r2SCAN+rVV10 predicts that an unsupported 6-cation-layer ZrO2 (100) slab cleaved from the monoclinic P21/c phase (+3% in-plane biaxial strain, unpassivated) (remark: not checked against measurements) has a mean QTAIM charge of the cations in cation plane 1 from the surface (top and bottom averaged) of 2.58 e, a mean QTAIM charge of the cations in cation plane 2 from the surface (top and bottom averaged) of 2.66 e and a mean QTAIM charge of the cations in cation plane 3 from the surface (top and bottom averaged) of 2.67 e.
r2SCAN+rVV10 predicts that an unsupported 8-cation-layer HfO2 (110) slab cleaved from the monoclinic P21/c phase (3 O adsorbed as peroxide per 38 Å² cell on each surface) (remark: not checked against measurements) has a mean QTAIM charge of the cations in cation plane 1 from the surface (top and bottom averaged) of 2.60 e, a mean QTAIM charge of the cations in cation plane 2 from the surface (top and bottom averaged) of 2.65 e, a mean QTAIM charge of the cations in cation plane 3 from the surface (top and bottom averaged) of 2.65 e and a mean QTAIM charge of the cations in cation plane 4 from the surface (top and bottom averaged) of 2.65 e.
r2SCAN+rVV10 gives a substrate-free Hf0.5Zr0.5O2 film with a thickness of 5 cation layers, cut parallel to the (111) plane of the polar Pca21 crystal ([001] polar axis, Hf and Zr on alternating atomic planes, NH3 adsorbed on both surfaces at 1 per 45 Å² each) (remark: not checked against measurements) a mean Bader charge of the cations in cation layer 1 from the face the polarization points toward of 2.63 e, a mean Bader charge of the cations in cation layer 2 from the face the polarization points toward of 2.67 e, a mean Bader charge of the cations in cation layer 3 from the face the polarization points toward of 2.67 e, a mean Bader charge of the cations in cation layer 4 from the face the polarization points toward of 2.68 e and a mean Bader charge of the cations in cation layer 5 from the face the polarization points toward of 2.64 e.